First-principles data

transition-state theory on optB88-vdW//r2SCAN+rVV10 predicts that RuO4 adsorbed on a full inhibitor layer of octylphosphonic acid (bound by OctPO3H2 + OH* → PC8H18O3* + H2O; 4.1 per nm²) on a-SiO2 with an OH site density of 4.1 sites/nm² (supercell area of 1.45 nm²) (remark: not checked against measurements; one patch of a glass that a learned potential made; the slab has a lower form; with estimated vibrations) has an Arrhenius Ea for molecular desorption at 250 °C of 0.55 eV, a 150 °C rate constant for desorption as the intact molecule, as log10(k/s⁻¹) of 8.8, a 250 °C rate constant for desorption as the intact molecule, as log10(k/s⁻¹) of 10.1 and a 350 °C rate constant for desorption as the intact molecule, as log10(k/s⁻¹) of 10.9.
transition-state theory on HSE06-D3(BJ)//r2SCAN+rVV10 predicts that SiCl4 adsorbed on amorphous Si3N4 surface with 4.3 NH2 nm⁻² and 4.3 NH nm⁻² (supercell area of 1.16 nm²) (remark: not checked against measurements; includes a surface proton's move; one patch of a glass that a learned potential made; the slab has a lower form) has an Arrhenius Ea for molecular desorption at 250 °C of 1.20 eV, a 150 °C rate constant for desorption as the intact molecule, as log10(k/s⁻¹) of 2.6, a 250 °C rate constant for desorption as the intact molecule, as log10(k/s⁻¹) of 5.4, a 350 °C rate constant for desorption as the intact molecule, as log10(k/s⁻¹) of 7.2 and a 450 °C rate constant for desorption as the intact molecule, as log10(k/s⁻¹) of 8.5.